Q: What does DFT-r2SCAN give for a (010) slab of AlGaZnGeN₄ in Pc, monoclinic?
A: The IP is 5.6 eV.

Task: estimate the r²SCAN+rVV10 result for a (01-11) slab of MgAg₂Te₂ in P-3m1, trigonal.
Answer: IP 5.0 eV

Q: What does DFT-r2SCAN give for a (110) slab of stannite ZnAg₂GeS₄?
A: The IP is 6.2 eV.

Task: estimate the r²SCAN+rVV10 result for the (100) surface of Ba2AuP in I41/amd.
Answer: IP 3.2 eV

Task: estimate the DFT-r2SCAN result for the (11-1) surface of baddeleyite-type NbON in P21/c.
Answer: IP 6.5 eV

Q: What does r²SCAN+rVV10 give for the (110) surface of 3C-SiC in F-43m?
A: The IP is 5.7 eV.
In experiments on SiC (cubic, F-43m), the ionisation energy is 7 eV (photoemission threshold).

Task: estimate the r²SCAN+rVV10 result for the (101) surface of InGa3S4 in Pnma.
Answer: IP 4.5 eV

Q: What does DFT-r2SCAN give for the (11-2) surface of BaCa4Ge2N6 in C2/m?
A: The IP is 2.9 eV.